formula, space group, system, functional, VBM depth below vacuum [eV]
(111̄)-oriented Cs₃BP₂ surface, C2/c, -, r2SCAN, 2.71
Ag2CdGeTe2Se2, C2, (100) surface, r2SCAN, 5.08
(100)-oriented K₂MgSnTe₄ surface, I4̄2m, -, r2SCAN+rVV10, 5.73
(010)-oriented BaTeO₄ surface, Pbcn, -, r2SCAN, 5.33